Sc4RhAu2Ag(11-20) surface in R-3m, no. 166, 11.8 Å thick layer / LDA / calculated band gap Eg 0.00 eV
FeSi2 in P4/mmm, (110) surface, 5.7 Å film / HISS (remark: doubtful: it includes the strain energy of another functional's geometry) / surface energy γ 2.59 J/m²